{"formula": "Si(111) with one H on each top Si atom", "case": "etch step (*Si)SiH2F + HF(g) → *SiH + SiH2F2(g) (HF breaking the last Si-Si back bond), 1.15 nm^2 surface supercell", "xc": "RPBE//r2SCAN+rVV10", "remark": "not checked against measurements", "ΔE_ads before reaction (negative if bound) [eV]": -0.08, "reaction energy at infinite separation of both reactants and products [eV]": -1.34, "reaction energy with products still adsorbed, relative to the separated reactants [eV]": -1.27, "desorption energy of the gaseous reaction product [eV]": -0.07}